Calculated properties

orthorhombic AgLi₂KP₂O₇ (C222₁) by r²SCAN+rVV10 → atomic volume 12.5 A^3/atom
cubic Ge₁₅As₈Te₃Br (Pm-3n) by r²SCAN+rVV10 → total magnetic moment per atom 0.00 μB per atom
hexagonal Sc₁₅RbO₄ (P-6m2) by r2SCAN → shear modulus G 48 GPa, Young's modulus (Y) 119 GPa
orthorhombic Cr₂GaO₅(100) surface (Cmcm) by r²SCAN+rVV10 → surface energy σ 1.27 J/m^2
carbon dioxide phase V by r²SCAN+rVV10 → ΔHf -1.02 eV per atom
rhombohedral InMn₂SbO₆ (R3) by r²SCAN+U → atomic volume 12.1 A^3/atom
MoAs2Te2 (P3m1) by the study of doping limits (r²SCAN+rVV10, against HSE06's band edges) → EF − EV at the p-type doping limit -0.62 eV, EC − EF at the n-type doping limit 0.22 eV
monoclinic AlZnPt₂(100) surface (P2₁) by r2SCAN (remark: on (100), C next to Pt, O to Al and Zn) → r2SCAN activation energy for dissociation of adsorbed CO₂ 0.61 eV, r2SCAN E_act for surface dissociation of CO₂ (gas-phase initial state) 0.45 eV, ETS for CO₂ dissociation in r2SCAN 0.45 eV
trigonal SnPtS₄(10-16) surface (P-3m1) by r²SCAN+rVV10 → surface energy σ 0.57 J/m^2
Ga5Al3SiO14 (Cm) by r2SCAN → calculated min. direct gap 3.72 eV
monoclinic Pb₄Ca₂BaS₇ (C2/m) by r²SCAN+rVV10 → ΔHf -1.42 eV per atom
monoclinic PdSe₂O₅(100) surface (C2/c) by r²SCAN+rVV10 → VBM depth below vacuum 5.43 eV